Calculated properties

oxygen vacancy in amorphous InGaZnO4 (cooling rate 3 K/ps), per-site values, averaged by HSE06 (relaxed in HSE06) + transition-state theory with r2SCAN prefactors (remark: a learned potential made the glass; not checked against measurements) → log10 rate constant (s⁻¹) at 100 °C for the lowest-barrier vacancy migration step, q = +2 2.9, log10 rate constant (s⁻¹) at 250 °C for the lowest-barrier vacancy migration step, q = +2 5.9
monoclinic zirconium oxide in P21/c, Ca_Zr-V_O complex, charge -1, spin 1/2, on the O site with 3 Zr at a mean 2.09 Å, about C1 symmetry, nucleus: Zr with 6 O at 2.05 to 2.27 Å, 3.48 Å from the atom with the most spin by DD-PBE0 on HSE06 geometries (remark: hardly checked against measurements for such a metal; the orbital term is left out, and may be large; the isotropic part lacks core polarization) → Zr-91 spin-dipolar hyperfine constant A_dip (A∥ = A_iso + 2A_dip) -12.2 MHz
reaction Al(C2H5)(hfac)* → Al(hfac)* + C2H5* on Al/Cu-terminated θ-CuAl2(101), hfac: hexafluoroacetylacetonate by rev-vdW-DF2 → length of the breaking Al-C bond in the transition state 2.66 Å, abs(ν_imag) at the TS, rigid slab 72 cm-1, total net Bader charge of the adsorbed species in the TS geometry -1.19 e, ZPE correction to E_a,fwd -0.04 eV
non-crystalline Ga-Zn oxide of metal composition Ga:Zn = 1:1, O atom (bonded to 2 Ga and 1 Zn at 1.83 to 1.98 Å), undefected host, quenched structure no. 7 by HSE06 on r2SCAN geometries (remark: such values missed their lab check; a learned potential made the glass) → ¹⁷O quadrupolar coupling constant C_Q 5.78 MHz
Si vacancy near the pseudomorphic Si0.5Ge0.5/Si(001) interface, site with 4 bonded Si neighbours, 4.8 Å into Si from interface 1 by HSE (remark: one site in one model; shallow levels aren't counted) → stable charge state at the VBM of Si0.5Ge0.5 0.00 e, stable charge state at the CBM of Si0.5Ge0.5 -2 e
gaseous Rh(iPr-amd)(CO), name: carbonyl(N,N'-diisopropylacetamidinato)rhodium by G0W0@ωB97X-D3(BJ)//ωB97X-D3(BJ) (remark: not checked against measurements) → BE of occupied level 25 (levels counted from the highest, degeneracies grouped) 20.2 eV, BE of occupied level 26 (levels counted from the highest, degeneracies grouped) 22.3 eV, BE of occupied level 27 (levels counted from the highest, degeneracies grouped) 23.6 eV, BE of occupied level 28 (levels counted from the highest, degeneracies grouped) 25.0 eV, BE of occupied level 29 (levels counted from the highest, degeneracies grouped) 26.9 eV, BE of occupied level 30 (levels counted from the highest, degeneracies grouped) 29.1 eV
CH3CH(CH3)OH on (CH3)3CN-precovered Mo(110) (2.9 (CH3)3CN/nm²), surface cell area 1.75 nm² by rev-vdW-DF2 → net atoms-in-molecules (AIM) charge of the adsorbate -0.06 e, change in work function due to adsorption -0.26 eV, largest harmonic frequency of the adsorbed species 3351 cm-1
a single Ti adatom at an A step (with a square microfacet) of Ag(111) by transition-state theory on PBEsol with r2SCAN+rVV10's prefactor (remark: the same calculation in r2SCAN+rVV10 missed its lab check on barriers; the adatom is metastable, as it's lower once it enters or rearranges the surface; only a scale, as the barrier is under 3 kT) → per-path rate constant for adatom hopping on the terrace at 25 °C 1.3e+12 s⁻¹, per-path rate constant for adatom hopping on the terrace at 100 °C 1.3e+12 s⁻¹, per-path rate constant for adatom hopping on the terrace at 250 °C 1.5e+12 s⁻¹, per-path rate constant for adatom hopping on the terrace at 400 °C 1.5e+12 s⁻¹